gas-phase dissociation Ru(C6H6)(cod) → Ru(C6H6) + cod, cod: 1,5-cyclooctadiene
functional: r2SCAN-D4//ωB97X-D3(BJ)
remark: not checked against measurements
bond dissociation energy at 0 K: 3.84 eV

gas-phase dissociation Pd(allyl)(NH2) → Pd(NH2) + allyl
functional: B2GP-PLYP-D3(BJ)//ωB97X-D3(BJ)
remark: not checked against measurements
bond dissociation energy at 0 K: 3.09 eV

gas-phase dissociation OiPr → Me2CO + H, parent molecule: isopropoxyl radical
functional: PBE0-D3(BJ)//ωB97X-D3(BJ)
remark: not checked against measurements
bond dissociation energy at 0 K: 0.53 eV

gas-phase dissociation GaMe2(StBu) → GaMe(StBu) + CH3
functional: PBE0-D3(BJ)//ωB97X-D3(BJ)
remark: not checked against measurements
bond dissociation energy at 0 K: 3.03 eV

SnS + S channel of gas-phase SnS$_{2}$ dissociation
functional: r2SCAN-D4//ωB97X-D3(BJ)
remark: not checked against measurements
bond dissociation energy at 0 K: 2.51 eV

unimolecular gas-phase decomposition of SiH(SH) to SiH + SH
functional: PBE0-D3(BJ)//ωB97X-D3(BJ)
remark: not checked against measurements
bond dissociation energy at 0 K: 3.81 eV

SOF$_{3}$ + F channel of gas-phase SOF$_{4}$ dissociation
functional: PBE0-D3(BJ)//ωB97X-D3(BJ)
remark: not checked against measurements
bond dissociation energy at 0 K: 3.52 eV

CaBr + Br channel of gas-phase CaBr$_{2}$ dissociation
functional: PBE0-D3(BJ)//ωB97X-D3(BJ)
remark: not checked against measurements
bond dissociation energy at 0 K: 4.29 eV

gas-phase dissociation InPhCl2 → InCl2 + Ph
functional: B2GP-PLYP-D3(BJ)//ωB97X-D3(BJ)
remark: not checked against measurements
bond dissociation energy at 0 K: 3.18 eV

the gas-phase dissociation SiOFBr → SiFBr + O
functional: ωB97M-V//ωB97X-D3(BJ)
remark: not checked against measurements
bond dissociation energy at 0 K: 5.28 eV

the gas-phase dissociation WCl5(OH) → WCl4(OH) + Cl
functional: r2SCAN-D4//ωB97X-D3(BJ)
remark: not checked against measurements
bond dissociation energy at 0 K: 2.44 eV

YClI + Cl channel of gas-phase YCl$_{2}$I dissociation
functional: B2GP-PLYP-D3(BJ)//ωB97X-D3(BJ)
remark: not checked against measurements
bond dissociation energy at 0 K: 5.21 eV